{"compound": "Ti3Si3N8", "space_group": "R3, no. 146", "method": "GGA-PBE", "calculated energy band gap [eV]": 1.66}
{"compound": "lanthanum bismuth aluminum oxide (LaBiAl2O6)", "space_group": "R32, no. 155", "system": "(0001) plane strained biaxially by +1.5%, remaining dimensions unchanged", "method": "GGA-PBE", "calculated energy band gap [eV]": 2.58}
{"compound": "CuTe2Cl", "system": "two-dimensional (2D) nanosheet", "method": "HSE", "calculated energy band gap [eV]": 1.89}
{"compound": "TiVO4", "space_group": "Cmmm", "system": "+1.5% biaxial strain in the (100) plane", "method": "PBEsol+U", "calculated energy band gap [eV]": 0.75}